Calculated properties

PBE+U run on rutile-type manganese difluoride, (001) in-plane biaxial strain of +3.6%, no out-of-plane cell relaxation (remark: not the ground state) finished: total magnetic moment per atom = 1.67 μB per atom
PBEsol+U run on WHfEuNaO6 [F-43m, #216] finished: total magnetic moment per atom = 0.70 μB per atom
mBJ run on cuprous chromite (CuCrO2) [C2/m, #12], (001) plane strained biaxially by +0.5% finished: total magnetic moment per atom = 0.00 μB per atom
DFT (PBEsol) run on La2CoFeO6 [Fm-3m] finished: total magnetic moment per atom = 0.50 μB per atom
LAK run on FePtPdNi [Cmmm], +1.5% biaxial strain in the (001) plane finished: total magnetic moment per atom = 1.16 μB per atom
DFT (PBEsol) run on TiZr2NbO8 [P-4m2, #115] finished: total magnetic moment per atom = 0.03 μB per atom
DFT (PBEsol) run on VHfO4 [Pmn21, #31] finished: total magnetic moment per atom = 0.17 μB per atom
DFT (PBEsol) run on NbVO4 [I41md, #109], collinear AFM, moments changing sign from one (001) plane to the next finished: total magnetic moment per atom = 0.00 μB per atom
DFT-LDA run on alpha-CsCrCl3 [P63/mmc], spins alternating (0001) planes finished: total magnetic moment per atom = 0.00 μB per atom
PBE+U run on FeMnCsF6 [Imma, #74] finished: total magnetic moment per atom = 0.00 μB per atom
r2SCAN meta-GGA run on AgCuNi2 [F-43m, #216], using the Ni2CuSn cell parameters finished: total magnetic moment per atom = 0.24 μB per atom
DFT (PBEsol) run on OsCaBa2O6 [Fm-3m, #225] finished: total magnetic moment per atom = 0.17 μB per atom